| crystal | system | method | remark | result |
|---|---|---|---|---|
| non-crystalline Ti$_{36}$Si$_{24}$O$_{40}$ | melt-quenched | PBEsol | its elements have begun to separate, so it may depend on the cell's size; a learned potential made the glass | density 3.87 g/cm3 |
| clean β-Ga$_2$O$_3$(010) surface | surface Ga atom (bonded to 3 O, and to Cl of the adsorbate; 0.1 Å below the adsorbate-free surface's top heavy atom; one of 2 alike) beside the adsorbed product of the step TiCl4 → TiCl3* + Cl*, coverage 0.73 per nm² | r2SCAN+rVV10 | the surface is metastable, as it has a lower form; the product may have lower forms | min. Ga-O bond distance 1.80 angstrom; distance from Ga to its farthest bonded O neighbor 1.86 angstrom; bond length between surface Ga and adsorbate Cl 2.38 angstrom |
| rutile TiO$_2$ | Pd dopant on a Ti site (PdTi), charge -2, spin 1, about D2h symmetry, nucleus: Ti with 6 O at 1.86 to 2.03 Å, 3.53 Å from the atom with the most spin, mean of 4 alike | r2SCAN on HSE06 geometries | - | ∫(ρ↑ − ρ↓) dV over the atom's Voronoi cell 0.028 electrons |
| the reaction BHI2* → BHI* + I* on Mo(110) | - | rev-vdW-DF2 | not checked against measurements | reaction energy relative to isolated adsorbed species, without coadsorbate interactions -3.26 eV |